Ba2C6MgN6O6 [R-3]; GGA-PBEsol; min. optical phonon freq. at Γ (imag. as negative): 83.17 1/cm